Computed values

Q: What does r2SCAN + one-dimensional multiphonon theory with HSE06 coupling give for Pd replacing Ti (PdTi) in rutile titanium dioxide [P42/mnm] (net spin moment: 0 μB for charge 0, 1 μB for charge -1) (remark: depends on the cell's size; the host also self-traps holes; other routes probably dominate; such values missed their lab check badly, and real capture can be far faster)?
A: The direct nonradiative multiphonon hole capture cross section at T = 300 K, initial charge state -1 is 1.2e-19 cm².

Q: What does HSE06 + one-dimensional multiphonon theory give for Ru replacing Zn (RuZn) in zincite (zinc oxide) (net spin moment: 5 μB for charge +1, 4 μB for charge 0) (remark: other routes probably dominate; depends on where the coupling is taken; such values missed their lab check badly, and real capture can be far faster)?
A: The electron-capture cross section of the +1 charge state at 300 K, direct multiphonon process is 1.5e-16 cm², the electron-capture cross section of the +1 charge state at 150 K, direct multiphonon process is 1e-16 cm², the electron-capture cross section of the +1 charge state at 450 K, direct multiphonon process is 1.8e-16 cm², the nonradiative electron capture coefficient at 300 K, direct multiphonon emission, for a center initially in charge state +1 is 3.6e-09 cm³/s and the E_a of the electron capture cross section around 300 K, defect initially in charge state +1 is 0.01 eV.

Q: What does DD-r2SCAN + one-dimensional multiphonon theory with HSE06 coupling give for a defect pair of P replacing N and Ca replacing Ga (PN–CaGa) in α-gallium nitride (M_tot = 1 μ_B at q = +2, M_tot = 0 μ_B at q = +1, metastable state at q = +2) (remark: it has rearranged away from the named sites; one charge is never the lowest (negative U); such values missed their lab check badly, and real capture can be far faster)?
A: The direct nonradiative multiphonon hole capture cross section at T = 300 K, initial charge state +1 is 8.3e-18 cm².

Q: What does HISS + one-dimensional multiphonon theory with HSE06 coupling give for Mg on Hf's site next to a vacancy of O in monoclinic HfO2 [P21/c] (on the O site with 3 Hf neighbours at a mean 2.08 Å, net spin 1 μB at charge -1 and 0 μB at charge -2, in a metastable form at charge -2) (remark: such values missed their lab check badly, and real capture can be far faster)?
A: The electron-capture cross section of the -1 charge state at 300 K, direct multiphonon process is 2.2e-17 cm².

Q: What does r2SCAN + one-dimensional multiphonon theory with HSE06 coupling give for a defect pair of C replacing Si and Al replacing Si (CSi–AlSi) in beta-silicon nitride [P63/m] (net spin moment: 2 μB for charge +1, 1 μB for charge 0) (remark: the same atoms are lower as another defect; one charge would lose its carrier to a band; from an extrapolated curve; such values missed their lab check badly, and real capture can be far faster)?
A: The direct nonradiative multiphonon hole capture cross section at T = 300 K, initial charge state 0 is 7.2e-22 cm².

Task: estimate the HSE06 + one-dimensional multiphonon theory result for a defect pair of a F interstitial and Al replacing Si (F_i–Al_Si) in 4H-silicon carbide (Si(h) site, total magnetization 1 μ_B (q = -1) and 0 μ_B (q = -2)) (remark: one charge is never the lowest (negative U); the pair isn't bound at some charges; from an extrapolated curve; near or past the s-wave limit, so it only shows fast capture; such values missed their lab check badly, and real capture can be far faster).
Answer: direct nonradiative multiphonon hole capture cross section at T = 300 K, initial charge state -2 4.3e-13 cm², direct nonradiative multiphonon hole capture cross section at T = 150 K, initial charge state -2 7.3e-13 cm², direct nonradiative multiphonon hole capture cross section at T = 450 K, initial charge state -2 3.6e-13 cm², nonradiative hole capture coefficient at 300 K, direct multiphonon emission, for a centre initially in charge state -2 3.9e-06 cm³/s and E_a(σ_p) near 300 K, q = -2 before capture -0.01 eV

Task: estimate the DD-r2SCAN + one-dimensional multiphonon theory with HSE06 coupling result for Ir replacing Ti (IrTi) in tetragonal strontium titanate (net spin moment: 1 μB for charge 0, 0 μB for charge -1) (remark: the carrier changes its orbital on the way; depends on the cell's size; may include a distortion of the host itself; such values missed their lab check badly, and real capture can be far faster).
Answer: electron-capture cross section of the 0 charge state at 300 K, direct multiphonon process 2.1e-17 cm²

Q: What does r2SCAN + one-dimensional multiphonon theory with HSE06 coupling give for a defect pair of a Cl interstitial and a Bi substitutional (Cl_i–Bi_Si) in diamond cubic silicon [Fd-3m] (net spin moment: 0 μB for charge +2, 1 μB for charge +1) (remark: one charge is never the lowest (negative U); the pair isn't bound at some charges; such values missed their lab check badly, and real capture can be far faster)?
A: The direct nonradiative multiphonon hole capture cross section at T = 300 K, initial charge state +1 is 1e-17 cm².

Q: What does r2SCAN + one-dimensional multiphonon theory with HSE06 coupling give for a defect pair of an O-site vacancy and Ga replacing Al (VO–GaAl) in corundum (alumina) (M_tot = 0 μ_B at q = +2, M_tot = 1 μ_B at q = +1, metastable state at q = +1) (remark: one charge is never the lowest (negative U); other routes probably dominate; such values missed their lab check badly, and real capture can be far faster)?
A: The electron-capture cross section of the +2 charge state at 300 K, direct multiphonon process is 3.3e-24 cm².

Task: estimate the HISS + one-dimensional multiphonon theory with HSE06 coupling result for Pd replacing Zr (PdZr) in monoclinic zirconia (net spin moment: 0 μB for charge 0, 1 μB for charge -1) (remark: from an extrapolated curve; such values missed their lab check badly, and real capture can be far faster).
Answer: electron-capture cross section of the 0 charge state at 300 K, direct multiphonon process 1.9e-22 cm²

Task: estimate the HSE06 + one-dimensional multiphonon theory result for Ti replacing Ga (TiGa) in zinc-blende gallium antimonide (net spin moment: 1 μB for charge 0, 2 μB for charge -1) (remark: other routes probably dominate; such values missed their lab check badly, and real capture can be far faster).
Answer: electron-capture cross section of the 0 charge state at 300 K, direct multiphonon process 2.1e-19 cm², electron-capture cross section of the 0 charge state at 150 K, direct multiphonon process 9.4e-21 cm², electron-capture cross section of the 0 charge state at 450 K, direct multiphonon process 1.1e-18 cm², nonradiative electron capture coefficient at 300 K, direct multiphonon emission, for a center initially in charge state 0 1.3e-11 cm³/s and E_a of the electron capture cross section around 300 K, defect initially in charge state 0 0.11 eV

Task: estimate the HISS + one-dimensional multiphonon theory with HSE06 coupling result for a defect pair of an In-site vacancy and Ga on the Zn site (VIn–GaZn) in IGZO [P2/m] (ordered cation arrangement, at the In site with 6 O nearest neighbours, mean distance 2.19 Å, net magnetization 2 μB in charge state 0 and 1 μB in charge state -1) (remark: one charge is never the lowest (negative U); the same atoms are lower as another defect; from an extrapolated curve; such values missed their lab check badly, and real capture can be far faster).
Answer: electron-capture cross section of the 0 charge state at 300 K, direct multiphonon process 1.5e-18 cm²